Computed values

Ag5In intermetallic in R32, In-site Cd, 1 of 4 replaced by SevenNet-l3i5 (machine-learned potential) => substitution energy 0.03 eV
SrMgAu5 intermetallic in I-4m2, Mg-site Cd, 1 of 4 replaced by HSE06 => substitution energy 0.72 eV
Pt2Si (platinum silicide) in I4/mmm, Si-site Mn, 1 of 8 replaced by PBEsol (remark: doubtful: the cell's symmetry or starting geometry may have kept it from a lower structure) => substitution energy 1.97 eV
ordered In0.5Ga0.5N in Pc, N-site O (site 3 of 4), 1 of 16 replaced by r²SCAN => substitution energy -1.75 eV
LaRu2Ga2B (lanthanum ruthenium gallium boride) in P4/mmm, Ga-site Sn, 1 of 8 replaced by r²SCAN+SOC (remark: doubtful: it includes the strain energy of another functional's geometry) => substitution energy 0.50 eV
TiSn2PtSe8 in P3m1, In substituting for Sn (site 1 of 2), 1 in 6 by rVV10 => substitution energy 0.15 eV
Ge7S3SeTe3 in P1, Sn substituting for Ge (site 3 of 7), 1 in 14 by WC (remark: doubtful: it includes the strain energy of another functional's geometry) => substitution energy 0.08 eV
chalcopyrite CdGeAs2, Cd-site Mn, 1 of 8 replaced by HSE06 (remark: doubtful: it includes the strain energy of another functional's geometry) => substitution energy -0.31 eV
zircon-type ScVO4, vanadium-site Y, 1 of 6 replaced by PET-OMAD-S (machine-learned potential) => substitution energy 2.94 eV
ZrGe (zirconium germanide) in Pnma, Zr-site Ta, 1 of 16 replaced by PBEsol => substitution energy 1.59 eV
PbCd3S4 (lead cadmium sulfide) in Cm, S-site Cl (next to 3 Cd), 1 of 16 replaced by HSE06 (remark: doubtful: it includes the strain energy of another functional's geometry) => substitution energy 0.48 eV
Zr3CN2 in P-6m2, C-site Si, 1 of 6 replaced by r²SCAN => substitution energy 3.22 eV
Hf2PtNiSi2 in R3m, Au substituting for Pt, 1 in 4 by r²SCAN+rVV10+SOC => substitution energy 2.14 eV
pyroxene-type BiGaO3, Bi-site Zn, 1 of 8 replaced by HSE06 (remark: doubtful: it includes the strain energy of another functional's geometry) => substitution energy 1.54 eV
NiAs-type TiS, S-site C, 1 of 18 replaced by LDA (remark: doubtful: it includes the strain energy of another functional's geometry) => substitution energy 3.21 eV
L12 TiPt3 in Pm-3m, Rh substituting for Pt, 1 in 24 by r²SCAN => substitution energy -0.16 eV
CsCu3O2 (cesium copper oxide) in P-3m1, Cu-site Ni, 1 of 18 replaced by r²SCAN+rVV10 (remark: doubtful: it includes the strain energy of another functional's geometry) => substitution energy 0.39 eV
Fe2Si in P-3m1, Os substituting for Fe (next to 8 Fe), 1 in 24 by r²SCAN (remark: doubtful) => substitution energy 1.01 eV
chalcopyrite-type ZnGeP2, Zn-site Si, 1 of 8 replaced by r²SCAN (remark: doubtful) => substitution energy 2.19 eV
beta-MoB2 in R-3m, Sn substituting for Mo, 1 in 8 by HSE06 => substitution energy 5.46 eV
2H-TaS2, Ta-site La, 1 of 8 replaced by HSE06+D3(BJ) (remark: doubtful: it includes the strain energy of another functional's geometry) => substitution energy 0.97 eV
Ti3S (titanium sulfide) in Cmcm, S-site Cl, 1 of 6 replaced by HSE06 => substitution energy 2.70 eV
ZrTi2N3 (zirconium titanium nitride) in P-3m1, Zr-site Hf, 1 of 8 replaced by PET-OMat-S (machine-learned potential) => substitution energy -0.12 eV
stannite Cu2HgGeS4 in I-42m, Co substituting for Ge, 1 in 5 by r²SCAN => substitution energy 0.46 eV
SrY2O4 (strontium yttrium oxide) in Fd-3m, Y-site Lu, 1 of 8 replaced by SevenNet-l3i5 (machine-learned potential) => substitution energy -0.36 eV
MgBi2Te4, Zr substituting for Bi in a sheet, 1 in 8 by r²SCAN+rVV10 (remark: doubtful: it includes the strain energy of another functional's geometry) => substitution energy -1.27 eV
Ta3Ir in Pm-3n, Pt substituting for Ir, 1 in 8 by LDA (remark: doubtful: it includes the strain energy of another functional's geometry) => substitution energy 0.14 eV
NaTlCdTe2 (sodium thallium cadmium telluride) in C2/m, Cd-site In, 1 of 6 replaced by r²SCAN => substitution energy 0.76 eV
AgSn2As3 (silver tin arsenide) in Cc, Sn-site Al (site 2 of 2), 1 of 12 replaced by r²SCAN+rVV10 (remark: doubtful: it includes the strain energy of another functional's geometry) => substitution energy -0.66 eV
InGa5P3As3 in Pmm2, As-site Sn (site 1 of 2), 1 of 6 replaced by PBEsol => substitution energy 1.48 eV
Mg2Sc3Cu intermetallic in P4/mmm, Mg-site Ag, 1 of 8 replaced by PET-OMAD-S (machine-learned potential) => substitution energy -0.51 eV
InGa7Te2Se6 in P1, Sb substituting for Te (next to 1 Ga and 2 In), 1 in 4 by HSE06+D3(BJ) (remark: doubtful: it includes the strain energy of another functional's geometry) => substitution energy 1.39 eV